Simulation summary

PBEsol run on La₃CBi [Pm3̄m, #221] finished: density of states within about 0.4 eV of the Fermi level = 0.745 states/eV per atom, shear modulus (Hill average) = 39.79 GPa, Young's modulus (Hill average) = 99.41 GPa, elastic constant C11 = 135.2 GPa, elastic constant C12 = 31.48 GPa, elastic constant C44 = 33.28 GPa
PBEsol run on NiLaGe [P4/nmm, #129], neutral lanthanum self-interstitial, 24-atom supercell, elemental reference states finished: formation energy = 2.2 eV
PBEsol run on Al₅Ag₃ [P4/mmm, #123] finished: lowest optical phonon at the zone centre (negative if imaginary) = 53.73 cm⁻¹
PBEsol run on IrLa₄O₇ [C2/m, #12], barium on the lanthanum site (8-fold site), site fraction 1/12 (remark: doubtful: two programs disagree under PBEsol) finished: substitution energy = 2.8 eV
r2SCAN+SOC run on La₈Ge₅Bi [I4̄, #82], tin on the germanium site (site 1 of 2), site fraction 1/10 finished: density of states within about 0.4 eV of the Fermi level = 0.611 states/eV per atom
r²SCAN run on ZnCd₆Se₃Te₄ [P1, #1], neutral cadmium-site vacancy (site 3 of 6), 28-atom supercell, elemental reference states finished: formation energy = 3.4 eV
PBEsol run on Sn₄Co(110) [I4₁/acd, #142], 8.7 Å thick film finished: work function = 4.3 eV
r2SCAN+D4 run on Bi2S2Se [R-3m] finished: formation energy = -0.4 eV/atom
PET-MAD-S 1.6+D3(BJ) (machine-learned potential) run on As₅P [Aem2, #39], two-dimensional crystal, 1L nanosheet finished: formation energy = 0.1 eV/atom
N12 run on MnFe2Ni [P-6m2], neutral Fe-on-Ni antisite, 36-atom cell, from the pure elements (remark: doubtful: it includes the strain energy of another functional's geometry) finished: formation energy = 0.2 eV
r²SCAN run on RhNiCu2Al4 [C2], Fe substituting for Ni, 1 in 4 finished: substitution energy = 0.8 eV
PBEsol+DMFT run on NaLiMnIBr3 [P1] finished: calculated band gap = 4.5 eV
WC run on Zn₂BaGeSi [I4mm, #107] finished: density of states within about 0.4 eV of the Fermi level = 0.192 states/eV per atom
LDA run on AlGaGe(110) [F4̄3m, #216], 6.6 Å thick film finished: work function = 4.5 eV
HSE06 run on AlCo₅ [P6̄2m, #189] (remark: doubtful: the cells may be in different spin or electronic states, so their differences needn't come from the stated change) finished: density of states within about 0.2 eV of the Fermi level = 0.288 states/eV per atom, spin polarisation near the Fermi level = -28.75 %, largest spin moment on one atom = 1.935 μB
PBEsol run on ZrSc₃, (0001)-cut slab, thickness ≈ 8 Å, Y substituted for the outermost Sc finished: mean distance to the nearest neighbour = 3.145 Å, height between the outermost atoms = 5.396 Å, distance from a replaced site to the nearest atom of the rest of the film = 3.269 Å
optB88-vdW run on Pt₆ScMg₈(101̄1) [R3̄, #148], 12.3 Å thick film finished: density of states within about 0.2 eV of the Fermi level = 0.403 states/eV per atom
HSE06 run on Au₂Pd₂V [I4/mmm, #139] finished: density of states within about 0.2 eV of the Fermi level = 0.552 states/eV per atom
HSEsol run on Cu₃VO₆(110) [Cmc2₁, #36], 13.2 Å thick film finished: electron affinity = 5.7 eV
HSEsol run on Sn₂Ge₃S₂Se₃(010) [Cm, #8], 7.9 Å thick film finished: ionization potential = 5.0 eV
HSE06 run on Zn₁₂Co₂IrRu [Fmm2, #42] finished: calculated band gap = 0.0 eV
PET-MAD-S 1.6 (machine-learned potential) run on Ga₃As₂Sb [P4̄m2, #115], neutral arsenic antisite on the antimony site, 24-atom supercell, elemental reference states finished: formation energy = -0.5 eV
HSE06 run on Ga₄BAs₅ [R3m, #160], neutral arsenic-site vacancy (site 3 of 5), 70-atom host supercell finished: calculated widest gap near the Fermi level = 0.481 eV, net spin moment of the cell = 1 μB, largest spin moment on one atom = 0.183 μB
r²SCAN run on ZrCo4Ge6 [I-42m], (001) surface, 12.8 Å film finished: work function = 5.1 eV
LDA run on Ta3MoRh2Co2 [Fmm2] finished: density of states within about 0.4 eV of the Fermi level = 0.855 states/eV per atom
LDA run on Ag4TeSe5 [I4/m] finished: calculated band gap = 0.0 eV
PBEsol run on RuTa₃ [Pm3̄n, #223], neutral tantalum-site vacancy, 32-atom host supercell finished: density of states within about 0.4 eV of the Fermi level = 0.722 states/eV per atom
HSE06 run on ZrCuNaTe₃(100) [Pnma, #62], 7.4 Å thick film finished: calculated band gap = 0.5 eV
r2SCAN+SOC run on Hf3Zr3AuSb2 [P-62m], (10-10) surface, 20.0 Å film finished: density of states within about 0.2 eV of the Fermi level = 0.810 states/eV per atom
PBEsol run on Mo₆Ta₂Ti [P3̄1m, #162], chromium on the molybdenum site, site fraction 1/18 finished: density of states within about 0.4 eV of the Fermi level = 0.687 states/eV per atom
r²SCAN run on Zn₇Ag₅La [C2, #5] finished: formation energy = -0.1 eV/atom
HSE06 run on AlBN₂(010) [Pc, #7], 11.3 Å thick film finished: electron affinity = 1.6 eV